Calculated properties

tetragonal Zr3Mn2Fe (P4/mmm)
functional: r2SCAN meta-GGA
μ_0M: 0.65 T
spin polarization ratio at the Fermi level: -29 %